Compound, Space group, System, Functional, Remark, Result
orthorhombic Hf3ZrTi2Au3Cu3, Cmm2, -, DFT (PBEsol), doubtful: it relaxed to a cell whose proportions differ from the given one's by over 8%, formation energy -0.34 eV atom⁻¹
Zr2Fe2Al, Immm, -, SevenNet-l3i5 (machine-learned potential), -, atomic volume 16.3 Å³/atom
orthorhombic Rh2CuIn3, Cmmm, -, r2SCAN meta-GGA, -, mass density 10.27 g/cc; average nearest-neighbor distance 2.756 Å; unit-cell parameter a 4.557 Å; cell parameter along the b axis 13.87 Å; lattice constant c 3.143 Å; average distance from the In site to its 8 nearest neighbors 2.782 Å
TiSi2C3, P3m1, +0.5% biaxial strain in the (10-10) plane, HSE06 hybrid DFT, -, calculated energy band gap 1.89 eV
tetragonal PbFe2S4, I4/m, -, HSE03, -, bulk modulus 17 GPa
Au3AgCu2, P4/mmm, -, EAM (force field), -, bulk modulus 131 GPa
In3Al2P4Sb, R3m, -, r2SCAN meta-GGA, without LO-TO splitting, maximum zone-center phonon frequency (no LO-TO splitting) 433 1/cm
hexagonal TiGaB, P-6m2, ε_biax = -0.5% in the (0001) plane, HSE06 hybrid DFT, -, electronic density of states near the Fermi level (within about 0.2 eV) 0.102 states/eV per atom; elastic strain energy 0.869 meV atom⁻¹; average of the two in-plane principal stresses (tension taken as positive) -2.378 GPa